First-principles data

According to r2SCAN, WSi2 (C222) has an E_form of -0.29 eV atom⁻¹. In the lab, WSi2 (I4/mmm) shows a formation enthalpy of -22.168 kcal/mol (298 K).